First-principles data

Task: estimate the optB88-vdW on rev-vdW-DF2 geometries result for an ordered monolayer of the phosphonic acid C6H7O3P (R-PO(OH)2 → RPO3H* + H*, R = phenyl, H* on a surface anion) on bare tetragonal SrTiO3(001), SrO-ended (2-molecule cell, 2.2 molecules/nm²) (remark: this kind of calculation missed its lab check; such changes were mostly too negative; protons moved, so the layer isn't quite the equation's product; includes a rearrangement of the surface).
Answer: work function shift relative to the uncoated surface, from the vacuum potential step in the absence of band bending 1.98 eV

Q: What does r2SCAN+rVV10 on rev-vdW-DF2 geometries give for an ordered monolayer of the phosphonic acid C10H6F17O3P (R-PO(OH)2 → RPO3* + H2, R = 1H,1H,2H,2H-perfluorodecyl) on clean platinum (111) surface (1-molecule cell, 3.75 molecules/nm²) (remark: this kind of calculation missed its lab check; such changes were mostly too negative)?
A: The work function change upon coating is 0.71 eV.

Task: estimate the rev-vdW-DF2 result for an ordered monolayer of the sulfonic acid C4H10O3S (R-SO3H → RSO3* + H*, R = butyl, H* on a surface anion) on bare hexagonal La2O3(0001) (2.99 molecules per nm², 2 per cell) (remark: this kind of calculation missed its lab check; such changes were mostly too negative; includes a rearrangement of the surface).
Answer: work function shift relative to the uncoated surface, from the vacuum potential step in the absence of band bending -1.36 eV

Task: estimate the r2SCAN+rVV10 on rev-vdW-DF2 geometries result for an ordered monolayer of the carboxylic acid C7H5F9O2 (R-COOH → RCOO* + H*, R = 1H,1H,2H,2H-perfluorohexyl, H* on a surface anion) on bare (0001)-oriented α-Al2O3 substrate (2-molecule cell, 2.04 molecules/nm²) (remark: this kind of calculation missed its lab check; such changes were mostly too negative; includes a rearrangement of the surface; a surface atom has sunk, which raises the work function, and another form may be as low).
Answer: work function shift relative to the uncoated surface, from the vacuum potential step in the absence of band bending -0.26 eV

Task: estimate the optB88-vdW on rev-vdW-DF2 geometries result for an ordered monolayer of the amine C8H19N (R-NH2 → RNH2*, R = octyl) on clean titanium (0001) surface (2-molecule cell, 5.39 molecules/nm²) (remark: this kind of calculation missed its lab check; r2SCAN+rVV10's magnetism here may be an artefact; such changes were mostly too negative; noisy by about 0.05 eV; without spin, though the layer may be magnetic; its size may be too small, as electrons may leak into the layer).
Answer: work function change upon coating -2.92 eV

Task: estimate the rev-vdW-DF2 result for an ordered monolayer of the amine C12H27N (R-NH2 → RNH2*, R = dodecyl) on clean aluminum (111) surface (1-molecule cell, 3.63 molecules/nm²) (remark: this kind of calculation missed its lab check; such changes were mostly too negative; a thicker slab binds a little more weakly).
Answer: work function change upon coating -2.37 eV

Task: estimate the optB88-vdW on rev-vdW-DF2 geometries result for an ordered monolayer of the alkyne C8H6 (R-C≡CH → RCC* + ½ H2, R = phenyl) on clean iridium (111) surface (2-molecule cell, 3.93 molecules/nm²) (remark: this kind of calculation missed its lab check; such changes were mostly too negative; noisy by about 0.05 eV).
Answer: work function change upon coating -2.27 eV

Task: estimate the BEEF-vdW on rev-vdW-DF2 geometries result for an ordered monolayer of the phosphonic acid C12H24F3O3P (R-PO(OH)2 → RPO3H* + ½ H2, R = 12,12,12-trifluorododecyl) on bare Co(0001) (3.17 molecules per nm², 1 per cell) (remark: this kind of calculation missed its lab check; such changes were mostly too negative).
Answer: work function change upon coating -0.10 eV